amorphous oxide with a metal composition of In:Ga:Zn = 4:2:3, In atom (neighbours O at 2.02, 2.06, 2.07 and 2.19 Å; nearest metal In at 3.14 Å; 4.83 Å from the defect) at an O vacancy (charge +1; the missing O was bonded to 1 In, 1 Ga and 1 Zn; nearest metals In at 1.5 Å, Zn at 2.1 Å, Zn at 2.8 Å, Ga at 3.2 Å and Ga at 3.4 Å) by LAK on r2SCAN geometries (remark: a learned potential made the glass; this form is never the stable one in HSE06) -> site-projected s spin magnetisation (PAW sphere) 0.004 electrons, p component of the local spin magnetization in the PAW sphere 0.003 electrons, d-projected spin population within the atomic PAW sphere 0.001 electrons
C$_6$H$_9$NO$_6$ molecule in water, singlet, protonated at amine N and carboxyl O ×2; ligand, in any protonation state: nitrilotriacetate by B3LYP-D4/C-PCM with 12 explicit outer waters (remark: a structure keeps a stray imaginary mode) -> avg. no. of H-bonds donated to outer H₂O 2, mean H-bond count with outer waters (solute as acceptor) 4
Rh(cyclo[CH2CHCHCHCHCH])(EtCp) adsorbed on Rh(111) by rev-vdW-DF2 -> shortest rhodium-rhodium bond from adsorbate to surface 2.46 Å, shortest C-Rh distance (adsorbate C, surface Rh) 2.14 Å, max. C-C bond length (adsorbate) 1.52 Å, length of the longest Rh-C bond within the adsorbed species 2.41 Å, d(Rh–H) in the adsorbate 1.95 Å, d(C–H) in the adsorbate 1.15 Å
amorphous Si3N4 with 4.3 NH2 and 4.3 NH per nm², carrying the product of Mo(C6H6)2 → Mo(C6H6)* + C6H6, reaction Mo(C6H6)* + H2 → Mo(H2)* + C6H6 (with the co-reactant's H-H bond parted), 1.16 nm² of surface per supercell by r2SCAN+rVV10 (remark: not checked against measurements; its edge-sharing tetrahedra may be unusually reactive; one patch of a glass that a learned potential made; the precursor's own reaction is doubtful; the slab has a lower form) -> reaction energy to the fully separated products, referenced to the separated reactants 2.41 eV
amorphous oxide with a metal composition of In:Ga:Zn = 2:1:3, O atom (neighbours Zn at 2.02 Å (which has 4 O), Zn at 2.04 Å (4 O), In at 2.12 Å (5 O), Zn at 2.21 Å (5 O); 2.69 Å from the defect) at an O vacancy (charge +2; the missing O was bonded to 2 In and 1 Zn; nearest metals Zn at 2.1 Å, In at 2.2 Å, In at 2.3 Å, In at 3.3 Å and Zn at 3.5 Å) by r2SCAN meta-GGA (remark: such values missed their lab check; a learned potential made the glass) -> C_Q(¹⁷O) 1.43 MHz, EFG tensor asymmetry 0.18
appearance of H⁺ from gaseous WH$_2$F$_4$ under electron impact (co-products: WHF$_4$ + 2 e⁻) by ωB97M-V//ωB97X-D3(BJ) (remark: not checked against measurements) -> reaction threshold energy from thermochemistry at 0 K 15.46 eV
NaCl-type Al$_{0.67}$Sc$_{0.33}$N with Si on 18.8% of cation sites, compensated by 6.25% cation-site vacancies, fully relaxed, single Al$_{20}$Sc$_{16}$Si$_9$N$_{48}$ SQS by r2SCAN+rVV10 (remark: this method missed its lab check) -> energy relative to the wurtzite phase 163.4 meV per formula unit
gas-phase dissociative ionization e⁻ + 4-NCC6H4NH2 → C7H4N⁺ (SMILES N#Cc1cc[c]cc1) + NH2 + 2 e⁻, parent molecule: 4-aminobenzonitrile by r2SCAN-D4//ωB97X-D3(BJ) -> reaction threshold energy from thermochemistry at 0 K 13.21 eV
Si(100)-(2×1):H with one H per dimer atom, reaction Si-H* + SnCl4 → Si-Cl* + SnHCl3, 10 Pa gas pressure, 1.18 nm² cell by transition-state theory on r2SCAN+rVV10 (remark: this method missed its lab check on sticking probabilities) -> log10 of the net rate per site in s⁻¹ at 150 °C, ignoring competing reactions -7.9, log10 of the net rate per site in s⁻¹ at 250 °C, ignoring competing reactions -6.4, log10 of the net rate per site in s⁻¹ at 350 °C, ignoring competing reactions -5.3, log10 of the net rate per site in s⁻¹ at 450 °C, ignoring competing reactions -4.5
NiSi (Pnma), Pt_Ni–Pt_Ni defect pair, MnP-type structure, 96-site supercell, pair separation 3.41 Å, lattice-site separation 3.34 Å, 2 shared host neighbors by r2SCAN meta-GGA -> change in total relaxation volume on association of the two defects 0.0 Å3, greatest distance moved by a host atom 0.12 Å, Bader charge on Pt -1.61 e, nearest Pt–Si separation 2.36 Å, offset Δr(Pt) from the lattice site 0.04 Å
amorphous In-Ga oxide (In:Ga = 1:1), O atom (bonded to 2 In and 1 Ga; to 3 In and 1 Ga without the defect; 3.92 Å from the defect) at an O vacancy (charge +2; the missing O was bonded to 4 In; nearest metals In at 2.1 Å, In at 2.2 Å, In at 2.5 Å, In at 2.7 Å and Ga at 3.7 Å) by r2SCAN meta-GGA (remark: not checked against measurements; a learned potential made the glass; without the cell's charged background, about 0.2 eV higher per unit of positive charge; with the core hole its sign may differ) -> O 1s binding energy shift without final-state effects, relative to the O average in the defect-free film 0.21 eV, initial-state O 1s core-level shift (CLS) from the same atom's binding energy in the pristine structure -0.30 eV
a-InGaZnO$_4$ cooled at a rate of 270 × 10¹² K/s, In atom (bonded to 5 O at 2.07 to 2.26 Å), no defects, quench #2 by LAK on r2SCAN geometries (remark: such values missed their lab check, which had only other elements; a learned potential made the glass) -> indium-115 quadrupolar coupling C_Q 128 MHz
zinc-blende GeSi (F-43m), V on Si's site, ordered model, charge -1, 2 unpaired electrons, no free-carrier scattering, 1e20 defects/cm³ by r2SCAN + T-matrix and Boltzmann transport (remark: this method missed its lab check on dopants that give free carriers; leaves out scattering by the defect's spin or reorientation; the real, disordered material conducts heat much less well) -> ⟨τ$_{ph}$-def⁻¹⟩ at 0.5 THz (mass difference only) 0.00097 ns⁻¹, ⟨τ$_{ph}$-def⁻¹⟩ at 1 THz (mass difference only) 0.017 ns⁻¹, ⟨τ$_{ph}$-def⁻¹⟩ at 1.5 THz (mass difference only) 0.10 ns⁻¹, ⟨τ$_{ph}$-def⁻¹⟩ at 2 THz (mass difference only) 0.48 ns⁻¹, ⟨τ$_{ph}$-def⁻¹⟩ at 3 THz (mass difference only) 5.8 ns⁻¹, ⟨τ$_{ph}$-def⁻¹⟩ at 4 THz (mass difference only) 3.9 ns⁻¹
TiAlN$_2$ (I4$_1$/amd), oxygen hopping between interstitial positions, at rest O takes a site of N and pushes that atom out, in the slowest direction, along [001] by RPBE + harmonic transition-state theory on rescaled r2SCAN geometries and vibrations (remark: not checked against measurements; most of the impurity would be trapped at vacancies, so a measured diffusivity would be lower) -> log₁₀ D (D in m²/s) at 100 °C -38.6, log₁₀ D (D in m²/s) at 400 °C -24.2, log₁₀ D (D in m²/s) at 800 °C -17.6, effective activation energy of diffusivity, −k$_B$ d(ln D)/d(1/T), at 400 °C 2.39 eV, base-10 logarithm of the Arrhenius prefactor for diffusion in m²/s at 400 °C -6.3
(N$_2$)_i in amorphous In–Ga–Zn–O (In:Ga:Zn = 2:1:2), adjacent to a void, where the 0 charge state is an intact N$_2$ molecule with one N coordinated to no cation and the other to Zn at 2.41 Å, E$_F$ at the conduction band edge, with respect to gaseous N$_2$ by r2SCAN meta-GGA (remark: a learned potential made the glass; not checked against measurements; without dispersion; one site in one model) -> formation energy in charge state 0 1.11 eV
the gas-phase dissociative ionization e⁻ + SnFI → SnF + I⁺ + 2 e⁻ by B2GP-PLYP-D3(BJ)//ωB97X-D3(BJ) (remark: not checked against measurements) -> reaction threshold energy from thermochemistry at 0 K 13.12 eV
near-interface N dangling bond back-bonded to three Ga for Si$_3$N$_4$ on polar GaN faces, distance from interface 2 1.0 Å, within GaN, (000$\bar{1}$) N-face in contact with Si$_3$N$_4$ by HISS (remark: one site in one model; shallow levels aren't counted; the defect moves or rebonds away from this site) -> lowest-energy charge state with the Fermi level at the GaN valence band edge 1 e, q (E$_F$ at GaN CBM) -1 e
perovskite SrHfO$_3$ with 2 Ga substituting for Hf and 1 O vacancy per 8 formula units, lowest arrangement found, stress-free, space group Amm2, pseudocubic axes a ≤ b ≤ c by PBEsol on r2SCAN+rVV10 geometries (remark: this method missed its lab check) -> optical dielectric constant along the a axis 4.41, electronic dielectric constant ε$_∞$ along b 4.41, ε$_∞$ (E ∥ c) 4.28
amorphous oxide with a metal composition of In:Ga:Zn = 3:1:2, Zn atom (neighbours O at 2.00, 2.01 and 2.02 Å; H at 1.66 Å; nearest metal Ga at 3.06 Å; 1.66 Å from the defect) at an O vacancy holding one H (charge +1; as H on metal; the missing O was bonded to 3 In and 1 Zn; nearest metals Zn at 1.8 Å, In at 2.1 Å, In at 2.5 Å, In at 2.6 Å and Zn at 3.6 Å) by HSE06 ΔSCF on r2SCAN geometries (remark: not checked against measurements; a learned potential made the glass; without the cell's charged background, about 0.2 eV higher per unit of positive charge) -> Zn 2p binding energy relative to the average for zinc in the defect-free film 0.15 eV
bare Ru(0001) surface, surface Ru atom (bonded to 9 Ru, and to I of the adsorbate; level with the adsorbate-free surface's top heavy atom) beside intact adsorbed HI, adsorbed at an areal density of 0.99/nm² by r2SCAN on r2SCAN+rVV10 geometries (remark: at best metastable, as a reacted form is lower) -> Bader atomic charge q(Ru) in the electronic ground state -0.06 e, final-state partial charge on Ru from Bader analysis, including the charge of the core hole -0.33 e
a-SiO$_2$ with an OH site density of 4.1 sites/nm², reaction O-H* + Ru(chd)(CO)3 → O-Ru(CO)3(chd·H)* (Ru(chd)(CO)3 = tricarbonyl(1,3-cyclohexadiene)ruthenium) at a full inhibitor layer of bis(dimethylamino)dimethylsilane (bound by SiMe2(NMe2)2 + H* → SiC4H12N* + C2H7N; 2.1 per nm²), less one molecule per cell,, 1.45 nm² of surface per supercell by r2SCAN+rVV10 (remark: not checked against measurements; an unconfirmed saddle; one patch of a glass that a learned potential made; the reference layer relaxed to a lower form; the slab has a lower form) -> energy of the transition state with respect to the separated reactants 0.66 eV, ΔE‡ (from the adsorbed state) 1.37 eV, change in transition-state energy due to the inhibitor (inhibited − uninhibited, most favorable site on each) 0.75 eV
a single W adatom on W(110) with Pd in a quarter of its top layer by r2SCAN+rVV10 (remark: not checked against measurements; the added element's arrangement is assumed) -> E$_d$ (hopping, easiest direction) 1.441 eV, surface exchange barrier 0.982 eV
pristine Cu(111), reaction Ru(EtCp)2 → C14H17Ru* + H* (by C-H scission; Ru(EtCp)2 = bis(ethylcyclopentadienyl)ruthenium) at a full inhibitor layer of 1-hexyne (bound by BuCCH → C6H9* + ½ H2; 6.1 per nm²), 1.48 nm² of surface per supercell by r2SCAN+rVV10 (remark: not checked against measurements; a surface atom is drawn up, over an unknown barrier; from a constrained structure, not a true saddle) -> energy of the transition state with respect to the separated reactants 3.95 eV, ΔE‡ (from the adsorbed state) 4.36 eV, change in transition-state energy due to the inhibitor (inhibited − uninhibited, most favorable site on each) 3.99 eV
C2H6 adsorbed on Mo(110), with half a layer of O in threefold hollows (2×1), coverage 0.89 per nm², intact by vdW-DF2 (remark: not checked against measurements) -> binding energy to the surface (negative if bound) -0.25 eV
bare alpha-Al$_2$O$_3$ (0001), surface O atom (bonded to 5 Al; 2.2 Å below the adsorbate-free surface's top heavy atom; one of 2 alike) beside intact adsorbed AlEt3, adsorbed at an areal density of 0.73/nm² by r2SCAN+rVV10 (remark: at best metastable, as a reacted form is lower) -> d$_{min}$(O–Al) 1.86 Å, max. O-Al bond distance 2.18 Å
ZnO, vacancy-vacancy pair (VO–VZn), charge +2, spin 1, about Cs symmetry, nucleus: O with 3 Zn at 2.00 to 2.01 Å, with the most spin, mean of 2 alike by HSE06 hybrid DFT -> oxygen-17 hyperfine interaction tensor eigenvalue closest to zero 35.3 MHz, intermediate-magnitude principal value of the ¹⁷O hyperfine tensor 35.6 MHz, ¹⁷O principal hyperfine coupling constant (largest in magnitude) -151 MHz, core-polarization contribution to the ¹⁷O isotropic hyperfine coupling constant 53.6 MHz
bare GaN(10-10), C atom (in C5H7O2; bonded to 3 H and C; one of 2 alike) of reacted acetylacetone (enol) (split into C5H7O2 (on Ga) and H (on N)), coverage 1.01 per nm² by HSE06 ΔSCF on r2SCAN+rVV10 geometries (remark: its lab check passed, but had no case like this; other products may be lower) -> C 1s XPS binding energy referred to the vacuum level of the surface before adsorption and calibrated to a single measured peak 290.05 eV
(110) slab in vacuum with 10 cation layers cleaved from bulk rock-salt MgO (space group Fm-3m), 2 × (NH in place of O) per 50 Å² on each face, 2×2 supercell by r2SCAN+rVV10 (remark: not checked against measurements; sensitive to the arrangement of H) -> mean cation Bader charge Q$_B$ in cation layer 1 from the higher-vacuum-level side 1.63 e, mean cation Bader charge Q$_B$ in cation layer 2 from the higher-vacuum-level side 1.66 e, mean cation Bader charge Q$_B$ in cation layer 3 from the higher-vacuum-level side 1.67 e, mean cation Bader charge Q$_B$ in cation layer 4 from the higher-vacuum-level side 1.67 e, mean cation Bader charge Q$_B$ in cation layer 5 from the higher-vacuum-level side 1.67 e, mean cation Bader charge Q$_B$ in cation layer 6 from the higher-vacuum-level side 1.67 e
an O dangling bond (backed by one Si) near the interface of SiO2 on Si0.75Ge0.25(001) strained to Si, 5.3 Å into the amorphous SiO2 from interface 1, total charge 0, reaction: O-H + H′2 → O-H′ + HH′ by r2SCAN+rVV10 (remark: one path at one site in one model; the reactants have a lower arrangement; the same calculation in HSE06 missed its lab check) -> E(initial) w.r.t. isolated passivated site (q = 0) + gas-phase H$_2$ 0.06 eV
gallium zinc oxide (amorphous, 5 Ga per 1 Zn), O atom (bonded to 2 Ga and 1 Zn; 3.61 Å from the defect) at an O vacancy (charge +2; the missing O was bonded to 2 Ga and 1 Zn; nearest metals Ga at 2.0 Å, Zn at 2.4 Å, Ga at 2.9 Å, Ga at 3.0 Å and Ga at 3.1 Å) by r2SCAN meta-GGA (remark: such values missed their lab check; a learned potential made the glass; includes a lasting rearrangement of the glass) -> C_Q(¹⁷O) 5.32 MHz, EFG tensor asymmetry 0.40
hexagonal wurtzite GaN(0001) slab between the O-terminated (101) surfaces of two IrO$_2$ electrodes shorted together, 8 cation layers, rutile IrO$_2$ strained to match the film, single-domain state by spin-polarized r2SCAN+rVV10 on geometries relaxed without spin (remark: the same calculation in r2SCAN+rVV10 missed its lab check; the electrode is strained by up to 5.6%; an interface reacted; includes any change in the interface's bonding) -> change in electron Schottky barrier height on polarization reversal (P away from minus toward the electrode) -0.62 eV
monoclinic (P21/c) ZrO2 with Ce on 12.5% of the cation sites, clamped to the polar phase's (111) plane at +2% biaxial strain, in its own lowest orientation, one quasi-random Zr28Ce4O64 cell by r2SCAN+rVV10 (remark: not checked against measurements) -> shortest cell edge in the pseudocubic setting 5.038 Å, intermediate edge length of the pseudocubic cell 5.173 Å, longest pseudocubic lattice parameter 5.382 Å